Calculated properties

Formula, Functional, Work of separation [J/m²], Shortest distance across [Å], Contact potential [eV]
Pt(100) [Fm-3m] on top of PdCu₃(100) [Pm-3m], r2SCAN+rVV10, 4.26, 2.47, 1.20